DFT results

| Compound | Space group | System | Theory | Result |
|---|---|---|---|---|
| rock-salt tin monoselenide | - | Fe-for-Sn substitution, 1 in 16 | HSE06 hybrid DFT | computed HOMO-LUMO gap 0.063 eV; cell spin magnetic moment 4 Bohr magnetons; maximum site-projected spin moment 3.538 Bohr magnetons |
| Zn3Mo2O9 | P21/m | As substituting for O (site 7 of 7), 1 in 18 | DFT-LDA | computed HOMO-LUMO gap 0.445 eV |
| Fe3Al2Si3 | P-1 | Hf-for-Fe substitution (12-fold site), 1 in 12 | AM05 | computed HOMO-LUMO gap 0.000 eV |
| ZrVO4 | P2/c | neutral interstitial H atom, 24-atom cell | PBE0 | computed HOMO-LUMO gap 2.523 eV; cell spin magnetic moment 5 Bohr magnetons; maximum site-projected spin moment 1.553 Bohr magnetons |
| InSiTe3 | P-31m | - | rVV10 | computed HOMO-LUMO gap 0.126 eV |
| B2 ScIr | Pm-3m | neutral Sc-on-Ir antisite, 32-atom cell | vdW-DF-cx | computed HOMO-LUMO gap 0.000 eV |
| ilmenite-type CuVO3 | R-3 | Y-for-vanadium substitution, 1 in 8 | HSE06 hybrid DFT | computed HOMO-LUMO gap 0.239 eV; cell spin magnetic moment 2 Bohr magnetons; maximum site-projected spin moment 0.643 Bohr magnetons |
| stannite Cu2CdGeTe4 | - | Rh-for-Cd substitution, 1 in 4 | HSE06 hybrid DFT | computed HOMO-LUMO gap 0.000 eV |